Computed values

atomic H on CN-precovered Mo(110) (4.6 CN/nm²), 1.75 nm² cell by rev-vdW-DF2 (remark: this method missed its lab check on clean surfaces; the clean surface's cell may differ in width) -> change in adsorption energy from the clean surface (positive if weaker) 0.18 eV
N$_{2}$O adsorbed on Ru(0001) already carrying 7.9 CO adsorbates per square nanometre, 1.02 nm² cell by optB88-vdW//rev-vdW-DF2 (remark: the same calculation in rev-vdW-DF2 missed its lab check on clean surfaces; an adsorbed state may be short-lived) -> change in adsorption energy from the clean surface (positive if weaker) 0.43 eV
PF$_{3}$ adsorbed on P-precovered Rh(111) with 5.1 P atoms per nm², 1.57 nm² cell by RPBE//rev-vdW-DF2 (remark: the same calculation in rev-vdW-DF2 missed its lab check on clean surfaces; the surface itself rearranges; the clean surface's cell may differ in width) -> change in adsorption energy from the clean surface (positive if weaker) 0.56 eV
Cu(hfac)2 adsorbed on Al-terminated θ-CuAl2(001) precovered with 15.9 Al per nm², 1.83 nm² cell, hfac: hexafluoroacetylacetonate by r2SCAN+rVV10//rev-vdW-DF2 (remark: the same calculation in rev-vdW-DF2 missed its lab check on clean surfaces; it may split as it lands; it binds differently on the clean surface) -> change in adsorption energy from the clean surface (positive if weaker) 1.78 eV